Computed values

We ran RPBE//r2SCAN+rVV10 on the reaction Al* + 3 F* + SiCl4(g) → Al vacancy + AlF2Cl(g) + SiFCl3(g) at a top Al atom (originally bonded to 6 F) on α-AlF3(01-12) at its sixfold site (1.92 nm² cell) (remark: r2SCAN+rVV10 missed its lab check on which materials etch) and found that its overall reaction energy, normalised to the number of atoms removed is 3.05 eV. When the etch reaction ScF3(s) + 2 NH3(g) → ScF(NH2)2(g) + 2 HF(g) of bulk ScF₃ crystal (Pm-3m) is calculated with r2SCAN+rVV10, the overall reaction energy, normalised to the number of atoms removed is 6.45 eV. We ran ωB97M-V//r2SCAN+rVV10 on the reaction Hf* + 4 F* + 4 CF3COOH(g) → Hf vacancy + Hf(CF3COO)4(g) + 4 HF(g) at a top Hf atom (originally bonded to 6 F; already out on the surface, 6.3 Å from its lattice site) on F-terminated m-HfO₂(-111) (18.3 F nm⁻²) (in a rebuilt form of the surface, 1.31 nm² cell) (remark: r2SCAN+rVV10 missed its lab check on which materials etch; the surface has many rebuilt forms, and lower ones may exist; the surface is metastable, as it has a lower form) and found that its overall reaction energy, normalised to the number of atoms removed is 3.12 eV. When the reaction Cr* + 3 F* + 2 HCl(g) → Cr vacancy + CrFCl2(g) + 2 HF(g) at a top Cr atom (originally bonded to 5 F) on CrF₃(01-12) at its fivefold site (1.27 nm² cell) is calculated with rev-vdW-DF2//r2SCAN+rVV10 (remark: r2SCAN+rVV10 missed its lab check on which materials etch; includes a rearrangement of the surface; its electronic state is in doubt), the overall reaction energy, normalised to the number of atoms removed is 4.57 eV. When the reaction Cu* + Br* + 2 CO(g) → Cu vacancy + CuBr(CO)2(g) at a top Cu atom (originally bonded to 3 Br) on CuBr (110) surface (1.78 nm² cell) is calculated with ωB97M-V//r2SCAN+rVV10 (remark: not checked against measurements; the whole slab distorted, so it may not be the real surface), the overall reaction energy, normalised to the number of atoms removed is 1.07 eV. When the reaction In* + 3 F* + 3 Htfac(g) → In vacancy + In(tfac)3(g) + 3 HF(g) (tfac = trifluoroacetylacetonate) at a top In atom (originally bonded to 6 F) on InF₃ (01-12) surface (1.17 nm² cell) is calculated with HSE06-D3(BJ)//r2SCAN+rVV10 (remark: r2SCAN+rVV10 missed its lab check on which materials etch), the overall reaction energy, normalised to the number of atoms removed is 3.14 eV. We ran HSE06-D3(BJ)//r2SCAN+rVV10 on the reaction Zr* + 4 F* + SiBr4(g) → ZrF3Br(g) + SiFBr3(g) at the added Zr atom (originally bonded to 6 F) on β-ZrF4(100) with one added ZrF4 unit (1.54 nm² cell) (remark: r2SCAN+rVV10 missed its lab check on which materials etch) and found that its overall reaction energy, normalised to the number of atoms removed is 1.35 eV. When the reaction Sn* + 4 F* + Ga(NMe2)3(g) → Sn vacancy + SnF3(NMe2)(g) + GaF(NMe2)2(g) at a top Sn atom (originally bonded to 5 O and 1 F) on rutile SnO₂(110) fluorinated to a coverage of 9.3 F atoms/nm² (1.29 nm² cell) is calculated with r2SCAN+rVV10 (remark: this method missed its lab check on which materials etch; sensitive to the slab's thickness), the overall reaction energy, normalised to the number of atoms removed is 5.55 eV.